Computed values

PbZn3Se2Te2 (Amm2)
functional: r2SCAN
low-frequency dielectric constant: 16.6

Ca4PbTeSe4 (I4/m)
functional: PBEsol
low-frequency dielectric constant: 19.0

Sn2SiGeO8 (I-4m2)
functional: PBEsol
low-frequency dielectric constant: 14.6

RbNaGe2H6 (Pm), lattice parameters set to KNaGe2H6 values
functional: PBEsol
low-frequency dielectric constant: 10.5

KNaTl2O2 (Cm)
functional: PBEsol
low-frequency dielectric constant: 10.7

CsMg4As3 (P4/mmm)
functional: PBEsol
remark: doubtful
low-frequency dielectric constant: 14.0

Rb2SF4Br2 (I4/mmm), lattice parameters set to Rb2SeF4Br2 values
functional: PBEsol
low-frequency dielectric constant: 13.9

ScRhZn4 (F-43m), +2.4% axial strain in the [001] direction
functional: r2SCAN
remark: doubtful
low-frequency dielectric constant: 59.5

magnesium fluosilicate (MgSiF6) (Fm-3m)
functional: PBEsol
low-frequency dielectric constant: 4.4

rock-salt aluminium nitride, -3.6% (001) biaxial strain, out-of-plane dimension fixed
functional: r2SCAN
low-frequency dielectric constant: 14.9
experiment: unstrained AlN (phase not stated): static permittivity = 8.5 (ceramic, solid-phase sintered)

Y3LuO8 (Cm)
functional: PBEsol
low-frequency dielectric constant: 11.6

InGaAl3P5 (Imm2), -0.5% isotropic strain within the (001) plane
functional: PBEsol
low-frequency dielectric constant: 11.5